First-principles data

Formula, Space group, System, Theory, "m_loc(Fe), q = +1, PAW-sphere projection [μ_B]", "m_loc(Fe), q = 0, PAW-sphere projection [μ_B]", "m_loc(Fe), q = -1, PAW-sphere projection [μ_B]", "m_loc(Fe), q = -2, PAW-sphere projection [μ_B]"
monoclinic Al7BN8, Cm, "iron at the aluminum position, chemically ordered alloy, 4b site, 4 N neighbors, mean bond length 1.90 Å", r2SCAN meta-GGA, 3.29, 3.87, 3.42, 3.08